Relaxed structures from a DFT study of B on As's site in Al2SbAs (P-4m2)

They can include metastable forms and reference structures, such as a clean host or a free molecule. Learned potentials proposed many of the starting structures, and made any amorphous part.

A periodic cell (Al24As11BSb12, charge -2), relaxed in r2SCAN+rVV10:
48
Lattice="-4.1789 -8.3578 -5.9181 4.1789 -8.3578 5.9181 -8.3578 4.1789 5.9181" pbc="T T T"
Al -3.844 -6.269 -4.113
As -6.181 -6.262 -2.985
B -2.092 -6.269 -2.957
As -2.107 -10.375 -2.925
Al -2.093 -8.033 -1.823
Al -2.088 -4.505 -1.823
Al -2.06 -12.502 -1.596
Al -6.247 -8.333 -1.593
Al -6.262 -4.2 -1.57
Sb 0.011 -16.649 0.046
Sb 0.008 -12.605 0.048
Sb -4.174 -12.536 0.002
Sb -4.105 -8.351 -0.045
Sb -0.078 -8.362 -0.044
Sb -4.101 -4.179 -0.048
Sb -0.073 -4.183 -0.047
Sb -8.354 -4.11 0.04
Al -4.164 -10.421 1.585
Al 0.031 -10.447 1.568
Al -4.207 -6.263 1.562
Al 0.012 -6.272 1.559
Al -8.402 -6.242 1.587
Al -4.218 -2.114 1.588
Al 0.01 -2.094 1.563
Al -8.703 -2.093 1.796
As -2.098 -6.275 2.943
As -6.353 -2.096 2.9
As -2.1 -2.077 2.949
As -2.069 -10.461 2.959
As 2.097 -10.521 2.99
As -6.254 -10.448 2.971
As -6.288 -6.257 2.953
As 2.09 -6.271 2.968
Al -6.262 -12.561 4.343
Al -2.11 -8.366 4.325
Al 2.12 -8.396 4.324
Al -6.272 -8.336 4.34
Al -2.093 -4.176 4.303
Al -6.306 -4.148 4.314
Al -6.296 -0.039 4.314
Sb 0.005 -8.358 5.918
Sb -4.188 -4.184 5.913
Sb -4.184 0.004 5.914
Sb -4.183 -8.43 5.957
Al -4.195 -6.295 7.503
Al 0.048 -6.27 7.537
Al -4.171 -2.087 7.519
As -2.079 -6.285 8.87

A periodic cell (Al24As11BSb12), relaxed in r2SCAN+rVV10 with forces of up to 0.10 eV/Å left:
48
Lattice="-4.1789 -8.3578 -5.9181 4.1789 -8.3578 5.9181 -8.3578 4.1789 5.9181" pbc="T T T"
Al -3.873 -6.275 -4.064
As -6.192 -6.261 -2.986
As -2.11 -10.35 -2.936
Al -2.116 -8.02 -1.791
Al -2.097 -4.516 -1.784
Al -2.095 -12.5 -1.61
Al -6.25 -8.338 -1.602
Al -6.249 -4.201 -1.578
Sb -0.078 -8.37 -0.072
Sb -4.121 -8.348 -0.053
Sb -0.061 -4.184 -0.069
Sb -0.003 -12.6 -0.004
Sb -8.353 -8.342 -0.005
Sb -4.109 -4.185 -0.048
Sb -8.345 -4.101 0.029
Al 0.025 -10.463 1.621
Al -4.159 -10.426 1.584
Al -4.206 -6.267 1.576
Al 0.001 -6.273 1.596
Al -8.393 -6.236 1.614
Al -4.218 -2.114 1.592
Al -0.004 -2.074 1.601
Al -8.665 -2.092 1.827
As -2.105 -6.282 2.946
B -10.443 -2.085 2.931
As -6.346 -2.094 2.913
As -2.112 -2.081 2.948
As -2.078 -10.463 2.959
As 2.106 -10.54 2.983
As -6.251 -10.447 2.953
As -6.286 -6.255 2.958
Al -6.244 -12.545 4.324
Al -6.258 -8.352 4.323
Al -2.096 -8.369 4.319
Al 2.092 -8.396 4.312
Al -6.289 -4.153 4.316
Al -2.091 -4.18 4.297
Al -6.273 -0.029 4.315
Sb -8.352 -12.458 5.911
Sb -4.176 -8.433 5.943
Sb 0.001 -8.362 5.912
Sb -4.183 -4.191 5.909
Sb -0.004 -4.181 5.91
Al -4.178 -6.296 7.532
Al 0.049 -6.272 7.534
Al -4.168 -2.085 7.528
As -2.069 -6.284 8.876
As -6.27 -2.095 8.869

A periodic cell (Al24As11BSb12, charge -1, atomic moments summing to 0.5 μB), relaxed in r2SCAN+rVV10:
48
Lattice="-4.1789 -8.3578 -5.9181 4.1789 -8.3578 5.9181 -8.3578 4.1789 5.9181" pbc="T T T"
Al -3.865 -6.273 -4.084
As -6.193 -6.263 -2.988
As -2.114 -10.365 -2.935
Al -2.113 -8.029 -1.804
Al -2.1 -4.511 -1.805
Al -2.085 -12.503 -1.608
Al -6.255 -8.336 -1.599
Al -6.262 -4.202 -1.575
Sb -0.081 -8.365 -0.061
Sb -0.072 -4.183 -0.064
Sb 0.001 -16.646 0.015
Sb -0.001 -12.603 0.014
Sb -4.12 -8.349 -0.049
Sb -4.111 -4.184 -0.049
Sb -8.361 -4.108 0.028
Al 0.021 -10.457 1.596
Al -4.165 -10.425 1.579
Al -4.213 -6.264 1.566
Al -0.001 -6.271 1.58
Al -8.405 -6.239 1.59
Al -4.223 -2.115 1.585
Al -0.005 -2.086 1.586
Al -8.692 -2.091 1.795
As -6.297 -6.255 2.949
As -2.108 -6.279 2.944
B -10.448 -2.089 2.944
As -6.357 -2.094 2.897
As -2.113 -2.08 2.947
As -2.079 -10.464 2.958
As 2.097 -10.532 2.981
As -6.259 -10.447 2.953
As 2.084 -6.274 2.955
Al -6.26 -12.553 4.324
Al -2.107 -8.37 4.32
Al 2.098 -8.397 4.313
Al -6.268 -8.344 4.321
Al -2.097 -4.179 4.299
Al -6.303 -4.148 4.306
Al -6.29 -0.034 4.305
Sb -4.186 -8.429 5.943
Sb -0.001 -8.361 5.913
Sb -4.194 -4.186 5.906
Sb -0.003 -4.181 5.913
Sb -4.188 0.01 5.909
Al -4.193 -6.295 7.506
Al 0.043 -6.273 7.53
Al -4.176 -2.086 7.514
As -2.082 -6.284 8.865

A periodic cell (Al48As23BSb24), relaxed in r2SCAN+rVV10:
96
Lattice="0 8.3578 11.8363 8.3578 -12.5367 0 8.3578 12.5367 0" pbc="T T T"
Sb 8.353 -12.45 0.006
Sb 8.361 -8.43 0.016
Sb 4.174 0.085 0.016
Sb 4.171 4.11 0.015
Al 8.388 -6.313 1.6
Al 8.349 -2.094 1.599
Al 12.545 -2.094 1.6
Al 4.149 -2.04 1.591
Al 8.315 2.097 1.616
Al 12.585 2.093 1.614
Al 4.155 6.228 1.599
Al 8.351 6.283 1.597
Al 12.549 6.279 1.599
Al 8.383 10.497 1.589
Al 8.679 -10.449 1.806
Al 3.86 2.096 1.804
As 6.251 -2.073 2.948
As 10.445 -2.116 2.95
B 2.088 2.102 2.926
As 6.186 2.099 2.914
As 10.448 2.094 2.94
As 14.709 2.094 2.916
As 6.282 10.462 2.947
As 10.449 -6.373 2.982
As 6.282 -6.276 2.954
As 6.258 6.263 2.952
As 10.447 6.301 2.95
As 10.441 10.564 2.975
Al 2.081 0.353 4.135
Al 2.091 3.834 4.149
Al 6.268 -4.175 4.302
Al 10.445 -4.244 4.297
Al 6.234 0.033 4.314
Al 10.442 -0.006 4.309
Al 14.649 0.031 4.318
Al 6.241 4.154 4.322
Al 10.447 4.191 4.315
Al 14.654 4.154 4.321
Al 6.267 8.362 4.306
Al 10.444 8.428 4.291
Sb 8.357 -4.187 5.899
Sb 4.105 0.026 5.859
Sb 8.342 0.009 5.892
Sb 12.538 0.001 5.894
Sb 0.06 4.162 5.871
Sb 4.117 4.173 5.872
Sb 8.346 4.192 5.903
Sb 12.544 4.187 5.903
Sb 4.172 8.351 5.896
Sb 8.36 8.38 5.898
Sb 12.528 8.38 5.894
Sb 8.417 12.559 5.861
Al 8.375 -6.292 7.492
Al 8.363 -2.086 7.498
Al 4.197 2.089 7.499
Al 8.36 2.09 7.508
Al 12.537 2.089 7.508
Al 4.173 6.25 7.497
Al 8.357 6.279 7.512
Al 12.543 6.28 7.505
Al 4.178 10.449 7.504
Al 8.37 10.483 7.492
Al 12.525 10.48 7.487
Al 8.346 14.626 7.502
As 6.259 -2.081 8.846
As 10.446 -2.088 8.861
As 6.277 2.088 8.877
As 10.446 2.093 8.866
As 2.093 6.272 8.87
As 6.26 6.275 8.867
As 10.45 6.278 8.868
As 14.637 6.271 8.862
As 6.276 10.458 8.851
As 10.447 10.457 8.867
As 6.26 14.621 8.874
As 10.449 14.628 8.862
Al 6.285 -0.014 10.247
Al 2.091 4.179 10.232
Al 6.269 4.179 10.234
Al 10.444 4.176 10.235
Al 14.622 4.179 10.232
Al 6.248 8.377 10.24
Al 10.444 8.365 10.242
Al 14.636 8.371 10.235
Al 6.248 12.528 10.249
Al 10.446 12.546 10.24
Al 10.446 -0.001 10.251
Al 2.091 8.364 10.253
Sb 4.178 4.203 11.833
Sb 8.355 4.163 11.834
Sb 12.532 4.165 11.831
Sb 8.347 8.366 11.828
Sb 12.536 8.364 11.828
Sb 8.351 12.544 11.829
Sb 12.538 12.542 11.831
Sb 8.354 16.741 11.826

A periodic cell (Al48As23BSb24, charge -1, atomic moments summing to 0.5 μB), relaxed in r2SCAN+rVV10:
96
Lattice="0 8.3578 11.8363 8.3578 -12.5367 0 8.3578 12.5367 0" pbc="T T T"
Sb 8.357 -12.458 0.022
Sb 8.362 -8.427 0.03
Sb 4.174 -4.163 0
Sb 8.352 -4.194 -0.001
Sb 4.169 0.079 0.026
Sb 4.166 4.111 0.027
Sb 12.537 4.179 0
Al 8.388 -6.306 1.593
Al 8.347 -2.095 1.595
Al 12.544 -2.093 1.596
Al 4.147 -2.049 1.585
Al 8.312 2.092 1.616
Al 12.586 2.09 1.615
Al 4.151 6.232 1.592
Al 8.35 6.276 1.596
Al 12.547 6.275 1.597
Al 8.384 10.488 1.585
Al 8.688 -10.449 1.8
Al 3.849 2.094 1.797
B 2.088 2.096 2.943
As 6.184 2.094 2.919
As 10.448 2.091 2.944
As 14.711 2.091 2.921
As 10.447 -6.367 2.986
As 6.281 -6.277 2.957
As 6.249 -2.077 2.951
As 10.444 -2.114 2.954
As 6.255 6.26 2.955
As 10.446 6.296 2.956
As 6.28 10.459 2.952
As 10.442 10.551 2.981
Al 2.083 0.344 4.128
Al 2.089 3.837 4.137
Al 6.267 -4.177 4.307
Al 10.444 -4.242 4.297
Al 6.23 0.03 4.317
Al 10.442 -0.007 4.314
Al 14.653 0.029 4.322
Al 6.236 4.151 4.322
Al 10.446 4.187 4.318
Al 14.657 4.151 4.323
Al 6.264 8.359 4.308
Al 10.443 8.422 4.296
Sb 8.358 -4.185 5.906
Sb 4.103 0.017 5.868
Sb 8.34 0.003 5.899
Sb 12.541 -0.001 5.901
Sb 0.062 4.164 5.876
Sb 4.112 4.171 5.875
Sb 8.344 4.187 5.906
Sb 12.546 4.183 5.908
Sb 4.17 8.351 5.905
Sb 8.356 8.373 5.906
Sb 12.529 8.372 5.903
Sb 8.421 12.553 5.868
Al 8.373 -6.294 7.489
Al 8.364 -2.088 7.503
Al 4.194 2.088 7.489
Al 8.358 2.089 7.505
Al 12.535 2.087 7.507
Al 4.169 6.245 7.49
Al 8.351 6.275 7.509
Al 12.543 6.276 7.506
Al 4.175 10.447 7.507
Al 8.367 10.48 7.488
Al 12.528 10.477 7.485
Al 8.346 14.624 7.492
As 6.26 -2.082 8.855
As 10.446 -2.089 8.876
As 6.273 2.082 8.879
As 10.443 2.091 8.87
As 2.09 6.27 8.873
As 6.255 6.27 8.871
As 10.446 6.274 8.87
As 14.638 6.27 8.868
As 6.274 10.454 8.859
As 10.447 10.452 8.87
As 6.261 14.617 8.877
As 10.448 14.624 8.862
Al 2.088 4.174 10.23
Al 6.265 4.175 10.235
Al 10.443 4.176 10.236
Al 14.623 4.175 10.232
Al 6.24 8.371 10.245
Al 10.443 8.363 10.243
Al 14.645 8.37 10.242
Al 10.445 12.543 10.24
Al 6.29 -0.013 10.255
Al 10.443 0.004 10.26
Al 2.087 8.355 10.26
Al 6.241 12.527 10.256
Sb 12.532 4.167 11.833
Sb 8.345 8.362 11.832
Sb 12.538 8.362 11.83
Sb 8.349 12.537 11.835
Sb 8.354 16.733 11.831

A periodic cell (Al48As23BSb24, charge -2), relaxed in r2SCAN+rVV10:
96
Lattice="0 8.3578 11.8363 8.3578 -12.5367 0 8.3578 12.5367 0" pbc="T T T"
Sb 8.366 -12.463 0.043
Sb 8.368 -8.433 0.044
Sb 4.175 -4.169 0.001
Sb 8.353 -4.188 0.004
Sb 12.536 -4.189 0.004
Sb 8.35 0.006 0.001
Sb 12.546 0.005 0.002
Sb 4.168 0.074 0.041
Sb 4.167 4.106 0.043
Sb 8.352 4.174 0.004
Sb 12.54 4.176 0.004
Sb 8.356 8.366 0.001
Al 8.385 -6.302 1.588
Al 4.146 -2.056 1.585
Al 8.346 -2.09 1.598
Al 12.543 -2.091 1.598
Al 8.307 2.09 1.62
Al 12.583 2.091 1.619
Al 4.149 6.236 1.589
Al 8.348 6.272 1.599
Al 12.546 6.273 1.599
Al 8.385 10.479 1.585
Al 8.695 -10.447 1.802
Al 3.839 2.09 1.801
As 6.186 2.091 2.931
As 10.445 2.09 2.949
As 14.703 2.091 2.929
As 10.445 -6.355 2.988
As 6.281 -6.278 2.962
As 6.251 -2.08 2.957
As 10.443 -2.109 2.962
B 2.088 2.089 2.962
As 6.253 6.259 2.961
As 10.446 6.291 2.963
As 6.279 10.457 2.957
As 10.444 10.534 2.987
Al 2.087 0.337 4.117
Al 2.088 3.84 4.118
Al 6.267 -4.178 4.314
Al 10.446 -4.238 4.302
Al 6.233 0.028 4.326
Al 10.444 -0.004 4.32
Al 14.655 0.029 4.326
Al 14.657 4.149 4.33
Al 6.234 4.15 4.33
Al 10.446 4.185 4.322
Al 6.264 8.359 4.313
Al 10.445 8.417 4.303
Sb 8.36 -4.184 5.915
Sb 4.107 0.011 5.872
Sb 8.345 -0.003 5.908
Sb 12.543 -0.001 5.908
Sb 0.069 4.166 5.875
Sb 4.108 4.164 5.875
Sb 8.348 4.181 5.912
Sb 12.544 4.181 5.912
Sb 4.174 8.353 5.917
Sb 8.357 8.366 5.916
Sb 12.532 8.366 5.917
Sb 8.424 12.547 5.872
Al 8.37 -6.3 7.489
Al 8.364 -2.089 7.516
Al 4.191 2.086 7.485
Al 8.356 2.089 7.512
Al 12.535 2.089 7.513
Al 4.163 6.235 7.489
Al 8.348 6.272 7.514
Al 12.542 6.272 7.514
Al 4.167 10.449 7.516
Al 8.361 10.481 7.49
Al 12.53 10.482 7.489
Al 8.342 14.622 7.484
As 6.262 -2.086 8.87
As 10.444 -2.089 8.895
As 6.269 2.078 8.884
As 10.445 2.09 8.878
As 2.087 6.268 8.88
As 6.251 6.274 8.877
As 10.444 6.276 8.881
As 14.638 6.275 8.876
As 6.269 10.45 8.868
As 10.445 10.45 8.875
As 6.263 14.615 8.884
As 10.444 14.62 8.862
Al 2.086 4.167 10.232
Al 6.264 4.176 10.237
Al 10.444 4.18 10.243
Al 14.623 4.177 10.236
Al 10.447 8.368 10.25
Al 10.446 12.542 10.243
Al 6.298 -0.011 10.266
Al 10.445 0.011 10.274
Al 2.086 8.345 10.273
Al 6.235 8.369 10.259
Al 14.657 8.369 10.259
Al 6.236 12.525 10.265

A periodic cell (Al24As11BSb12), relaxed in HSE06:
48
Lattice="-4.1789 -8.3578 -5.9181 4.1789 -8.3578 5.9181 -8.3578 4.1789 5.9181" pbc="T T T"
Al -3.88 -6.276 -4.065
As -6.2 -6.259 -2.976
As -2.104 -10.357 -2.943
Al -2.121 -8.02 -1.769
Al -2.101 -4.516 -1.763
Al -2.107 -12.505 -1.603
Al -6.253 -8.339 -1.594
Al -6.252 -4.196 -1.571
Sb -0.059 -8.358 -0.075
Sb -8.358 -8.342 -0.002
Sb -4.135 -8.342 -0.046
Sb -4.123 -4.193 -0.04
Sb -8.352 -4.108 0.029
Al 0.017 -10.459 1.626
Al -4.156 -10.425 1.569
Al -4.204 -6.268 1.572
Al -0.003 -6.271 1.609
Al -8.386 -6.238 1.606
Al -4.217 -2.116 1.58
Al -0.011 -2.078 1.611
Al -8.666 -2.09 1.82
As -6.248 -10.446 2.941
B -10.446 -2.084 2.935
As -6.342 -2.094 2.917
As -2.085 -10.459 2.963
As -6.284 -6.258 2.958
As -2.11 -6.283 2.956
As -2.119 -2.083 2.955
Al -6.235 -12.539 4.318
Al -6.245 -8.357 4.316
Al -2.093 -8.369 4.329
Al 2.082 -8.396 4.316
Al -6.276 -4.155 4.314
Al -2.094 -4.182 4.306
Al -6.264 -0.026 4.311
Sb -8.402 -0.011 5.849
Sb -8.349 -12.474 5.895
Sb -8.353 -8.407 5.895
Sb -4.179 -8.425 5.941
Sb 0.002 -8.365 5.916
Sb -4.184 -4.194 5.912
Sb -0.01 -4.179 5.911
Al -4.171 -6.296 7.524
Al 0.053 -6.271 7.518
Al -4.166 -2.087 7.515
As -6.248 -6.36 8.891
As -2.063 -6.279 8.873
As -6.264 -2.095 8.865

A periodic cell (Al24As11BSb12, charge -1, net moment 1 μB), relaxed in HSE06:
48
Lattice="-4.1789 -8.3578 -5.9181 4.1789 -8.3578 5.9181 -8.3578 4.1789 5.9181" pbc="T T T"
Al -3.873 -6.273 -4.085
As -6.204 -6.26 -2.977
As -2.107 -10.369 -2.942
Al -2.12 -8.028 -1.79
Al -2.106 -4.511 -1.786
Al -2.1 -12.506 -1.604
Al -6.259 -8.337 -1.591
Al -6.268 -4.196 -1.565
Sb -0.064 -8.359 -0.069
Sb -0.053 -4.188 -0.064
Sb -4.134 -8.345 -0.042
Sb -4.127 -4.188 -0.041
Sb -8.363 -4.117 0.034
Al 0.015 -10.452 1.603
Al -4.165 -10.426 1.567
Al -4.211 -6.265 1.562
Al -0.004 -6.272 1.588
Al -8.399 -6.244 1.578
Al -4.225 -2.115 1.576
Al -0.01 -2.086 1.593
Al -8.69 -2.092 1.785
As -6.259 -10.445 2.944
As -6.295 -6.259 2.947
B -10.45 -2.087 2.944
As -6.353 -2.096 2.906
As -2.087 -10.46 2.961
As -2.111 -6.282 2.953
As -2.119 -2.083 2.953
Al -6.242 -12.547 4.32
Al -2.112 -8.37 4.334
Al 2.087 -8.396 4.315
Al -6.251 -8.347 4.317
Al -6.286 -4.154 4.305
Al -2.102 -4.181 4.309
Al -6.276 -0.031 4.303
Sb -8.35 -12.478 5.913
Sb -8.353 -8.41 5.913
Sb -0.004 -8.363 5.915
Sb -4.193 -4.186 5.91
Sb -0.01 -4.181 5.914
Sb -4.188 0.009 5.91
Sb -4.191 -8.421 5.95
Al -4.188 -6.292 7.494
Al 0.043 -6.273 7.518
Al -4.175 -2.086 7.498
As -6.255 -6.351 8.892
As -2.079 -6.279 8.864
As -6.268 -2.095 8.87

A periodic cell (Al24As11BSb12, charge -2), relaxed in HSE06:
48
Lattice="-4.1789 -8.3578 -5.9181 4.1789 -8.3578 5.9181 -8.3578 4.1789 5.9181" pbc="T T T"
Sb -4.166 -8.303 -5.875
Al -3.847 -6.267 -4.122
As -6.19 -6.262 -2.977
B -2.092 -6.27 -2.957
As -2.105 -10.383 -2.932
Al -2.096 -8.034 -1.811
Al -2.09 -4.505 -1.812
Al -2.062 -12.504 -1.591
Al -6.249 -8.336 -1.591
Al -6.264 -4.196 -1.565
Sb 0.01 -12.594 0.042
Sb -4.173 -12.539 0.001
Sb -0.065 -8.354 -0.043
Sb -4.119 -8.347 -0.039
Sb -4.114 -4.182 -0.042
Sb -0.06 -4.186 -0.047
Sb -8.361 -4.123 0.036
Al -4.161 -10.423 1.575
Al 0.027 -10.443 1.562
Al -4.203 -6.262 1.562
Al 0.009 -6.27 1.559
Al -8.398 -6.247 1.583
Al -4.219 -2.113 1.582
Al 0.007 -2.097 1.561
Al -8.701 -2.093 1.786
As -6.348 -2.096 2.912
As -2.072 -10.458 2.959
As 2.096 -10.515 2.983
As -6.254 -10.445 2.962
As -6.285 -6.26 2.953
As -2.096 -6.277 2.953
As 2.09 -6.271 2.967
As -2.103 -2.082 2.95
Al -6.263 -12.555 4.344
Al -2.108 -8.369 4.337
Al 2.122 -8.395 4.327
Al -6.272 -8.338 4.342
Al -6.3 -4.152 4.318
Al -2.092 -4.177 4.312
Al -6.288 -0.034 4.317
Sb 0.01 -8.361 5.915
Sb -4.188 -4.183 5.913
Sb -4.18 0.004 5.913
Sb -4.189 -8.417 5.954
Al -4.193 -6.29 7.5
Al 0.049 -6.274 7.527
Al -4.173 -2.087 7.512
As -2.076 -6.279 8.87

A periodic cell (Al24As11BSb12, charge -1, net moment 1 μB), relaxed in HSE06 with forces of up to 0.23 eV/Å left:
48
Lattice="-4.1789 -8.3578 -5.9181 4.1789 -8.3578 5.9181 -8.3578 4.1789 5.9181" pbc="T T T"
Sb -4.156 -8.281 -5.845
Al -3.977 -6.24 -4.055
As -2.114 -10.458 -2.964
B -2.099 -6.317 -2.97
As -6.261 -6.248 -2.929
Al -2.1 -8.157 -1.861
Al -2.093 -4.385 -1.9
Al -2.068 -12.542 -1.575
Al -6.26 -8.352 -1.589
Al -6.296 -4.16 -1.547
Sb -4.11 -8.354 -0.069
Sb -0.075 -8.347 -0.081
Sb -4.105 -4.206 -0.09
Sb -0.082 -4.202 -0.096
Sb -4.18 -12.532 0.001
Sb -8.352 -8.352 0.012
Sb 0.009 -12.598 0.069
Sb -8.376 -4.101 0.103
Al -0.003 -10.421 1.543
Al -4.197 -6.275 1.546
Al -0.009 -6.275 1.546
Al -4.18 -2.124 1.549
Al -0.008 -2.111 1.541
Al -4.167 -10.42 1.574
Al -8.375 -6.258 1.603
Al -8.578 -2.06 1.867
As -2.105 -6.281 2.944
As -6.272 -2.098 2.941
As -2.093 -2.09 2.94
As -6.249 -10.435 2.978
As -2.083 -10.448 2.957
As -6.265 -6.269 2.964
As 2.082 -6.274 2.95
Al -2.118 -8.369 4.338
Al 2.121 -8.366 4.345
Al -6.277 -4.168 4.327
Al -2.091 -4.181 4.302
Al -6.267 -0.02 4.327
Al -6.255 -12.535 4.366
Al -6.265 -8.342 4.367
Sb 0.001 -8.359 5.912
Sb -4.172 -4.173 5.918
Sb -4.184 -8.412 5.994
Al -4.17 -6.266 7.505
Al 0.02 -6.267 7.518
Al -4.167 -2.086 7.525
As -6.27 -6.274 8.852
As -2.072 -6.264 8.894

A periodic cell (Al24As11BSb12), relaxed in DD-RSH-CAM:
48
Lattice="-4.1789 -8.3578 -5.9181 4.1789 -8.3578 5.9181 -8.3578 4.1789 5.9181" pbc="T T T"
Al -3.88 -6.275 -4.065
As -6.199 -6.26 -2.976
As -2.105 -10.357 -2.941
Al -2.12 -8.021 -1.772
Al -2.1 -4.515 -1.766
Al -2.104 -12.504 -1.604
Al -6.252 -8.339 -1.595
Al -6.251 -4.196 -1.573
Sb -0.063 -8.36 -0.074
Sb -0.048 -4.189 -0.069
Sb -8.358 -8.342 -0.003
Sb -4.132 -8.343 -0.047
Sb -4.12 -4.192 -0.042
Sb -8.351 -4.107 0.028
Al 0.019 -10.46 1.624
Al -4.156 -10.425 1.572
Al -4.204 -6.268 1.574
Al -0.002 -6.271 1.607
Al -8.388 -6.238 1.609
Al -4.217 -2.116 1.582
Al -0.01 -2.077 1.609
Al -8.665 -2.09 1.821
As -6.249 -10.446 2.943
B -10.445 -2.084 2.934
As -6.342 -2.094 2.917
As -2.083 -10.459 2.962
As -6.284 -6.258 2.959
As -2.109 -6.282 2.955
As -2.118 -2.083 2.954
Al -6.237 -12.54 4.319
Al -6.248 -8.356 4.317
Al -2.093 -8.369 4.327
Al 2.085 -8.396 4.314
Al -6.279 -4.155 4.314
Al -2.094 -4.182 4.305
Al -6.266 -0.025 4.311
Sb -8.351 -12.471 5.898
Sb -8.355 -8.411 5.898
Sb -4.178 -8.426 5.94
Sb 0.003 -8.365 5.915
Sb -4.184 -4.194 5.912
Sb -0.009 -4.179 5.91
Al -4.173 -6.296 7.526
Al 0.052 -6.271 7.521
Al -4.167 -2.087 7.517
As -6.249 -6.36 8.893
As -2.063 -6.279 8.873
As -6.265 -2.095 8.867

A periodic cell (Al24As11BSb12, charge -1, net moment 1 μB), relaxed in DD-RSH-CAM:
48
Lattice="-4.1789 -8.3578 -5.9181 4.1789 -8.3578 5.9181 -8.3578 4.1789 5.9181" pbc="T T T"
Al -3.873 -6.272 -4.086
As -6.202 -6.261 -2.978
As -2.108 -10.369 -2.941
Al -2.119 -8.03 -1.792
Al -2.105 -4.51 -1.789
Al -2.097 -12.506 -1.604
Al -6.258 -8.338 -1.593
Al -6.267 -4.196 -1.568
Sb -0.067 -8.36 -0.068
Sb -0.057 -4.187 -0.064
Sb -4.131 -8.346 -0.043
Sb -4.124 -4.187 -0.042
Sb -8.362 -4.115 0.033
Al 0.016 -10.453 1.601
Al -4.165 -10.426 1.568
Al -4.211 -6.265 1.563
Al -0.004 -6.272 1.587
Al -8.4 -6.244 1.581
Al -4.225 -2.114 1.577
Al -0.01 -2.086 1.591
Al -8.69 -2.092 1.787
As -6.259 -10.446 2.945
As -6.295 -6.259 2.948
B -10.45 -2.087 2.944
As -6.354 -2.096 2.905
As -2.085 -10.46 2.96
As 2.101 -10.53 2.975
As -2.11 -6.281 2.952
As -2.118 -2.083 2.952
Al -6.246 -12.548 4.32
Al -2.11 -8.37 4.331
Al 2.089 -8.397 4.315
Al -6.255 -8.347 4.318
Al -6.289 -4.153 4.305
Al -2.101 -4.181 4.307
Al -6.278 -0.031 4.303
Sb -8.351 -12.476 5.916
Sb -8.354 -8.413 5.916
Sb -4.19 -8.422 5.948
Sb -0.003 -8.363 5.913
Sb -4.193 -4.186 5.91
Sb -0.009 -4.181 5.913
Sb -4.188 0.01 5.91
Al -4.188 -6.292 7.497
Al 0.043 -6.273 7.519
Al -4.175 -2.086 7.502
As -2.079 -6.28 8.864
As -6.269 -2.095 8.871

A periodic cell (Al24As11BSb12, charge -2), relaxed in DD-RSH-CAM:
48
Lattice="-4.1789 -8.3578 -5.9181 4.1789 -8.3578 5.9181 -8.3578 4.1789 5.9181" pbc="T T T"
Sb -4.166 -8.301 -5.874
Al -3.848 -6.267 -4.12
As -6.189 -6.262 -2.978
B -2.092 -6.27 -2.956
As -2.105 -10.382 -2.931
Al -2.095 -8.036 -1.812
Al -2.09 -4.503 -1.814
Al -2.062 -12.504 -1.592
Al -6.248 -8.336 -1.591
Al -6.264 -4.196 -1.566
Sb 0.009 -12.596 0.043
Sb -4.173 -12.539 0.001
Sb -0.068 -8.355 -0.043
Sb -4.117 -8.348 -0.039
Sb -4.112 -4.181 -0.042
Sb -0.062 -4.185 -0.047
Sb -8.36 -4.121 0.036
Al -4.162 -10.423 1.576
Al 0.027 -10.444 1.563
Al -4.203 -6.262 1.562
Al 0.009 -6.27 1.559
Al -8.398 -6.247 1.583
Al -4.22 -2.113 1.583
Al 0.006 -2.097 1.562
Al -8.701 -2.093 1.787
As -6.349 -2.096 2.911
As -2.071 -10.458 2.959
As 2.096 -10.515 2.983
As -6.254 -10.445 2.963
As -6.286 -6.26 2.953
As -2.097 -6.277 2.952
As 2.09 -6.271 2.967
As -2.103 -2.081 2.95
Al -6.263 -12.556 4.344
Al -2.108 -8.369 4.335
Al 2.122 -8.395 4.326
Al -6.273 -8.338 4.341
Al -6.3 -4.152 4.317
Al -2.092 -4.177 4.31
Al -6.289 -0.034 4.317
Sb 0.01 -8.36 5.915
Sb -4.188 -4.183 5.913
Sb -4.18 0.004 5.912
Sb -4.188 -8.419 5.954
Al -4.193 -6.29 7.501
Al 0.049 -6.274 7.528
Al -4.173 -2.087 7.513
As -2.076 -6.28 8.87

A periodic cell (Al24As11BSb12, charge -1, net moment 1 μB), relaxed in DD-RSH-CAM with forces of up to 0.22 eV/Å left:
48
Lattice="-4.1789 -8.3578 -5.9181 4.1789 -8.3578 5.9181 -8.3578 4.1789 5.9181" pbc="T T T"
Sb -4.156 -8.28 -5.846
Al -3.975 -6.24 -4.055
As -2.114 -10.456 -2.962
B -2.099 -6.32 -2.97
As -6.259 -6.248 -2.931
Al -2.1 -8.156 -1.858
Al -2.094 -4.388 -1.902
Al -2.069 -12.541 -1.577
Al -6.259 -8.352 -1.59
Al -6.295 -4.161 -1.549
Sb -4.109 -8.356 -0.067
Sb -0.075 -8.347 -0.079
Sb -4.103 -4.205 -0.09
Sb -0.085 -4.199 -0.097
Sb -4.181 -12.532 0.002
Sb -8.352 -8.351 0.012
Sb 0.006 -12.601 0.068
Sb -8.374 -4.1 0.103
Al -0.002 -10.423 1.543
Al -4.198 -6.275 1.547
Al -0.009 -6.274 1.547
Al -4.181 -2.123 1.55
Al -0.008 -2.11 1.543
Al -4.167 -10.42 1.576
Al -8.376 -6.258 1.605
Al -8.58 -2.059 1.867
As -2.106 -6.28 2.942
As -6.274 -2.098 2.939
As -2.093 -2.09 2.939
As -6.249 -10.434 2.98
As -2.082 -10.448 2.957
As -6.265 -6.269 2.964
As 2.081 -6.274 2.951
Al -2.117 -8.368 4.336
Al 2.121 -8.367 4.343
Al -6.278 -4.168 4.326
Al -2.091 -4.181 4.3
Al -6.268 -0.021 4.326
Al -6.253 -12.535 4.365
Al -6.265 -8.341 4.367
Sb 0.001 -8.358 5.912
Sb -4.172 -4.173 5.918
Sb -4.182 -8.413 5.993
Al -4.17 -6.267 7.505
Al 0.02 -6.267 7.52
Al -4.167 -2.086 7.527
As -6.27 -6.277 8.852
As -2.073 -6.264 8.895
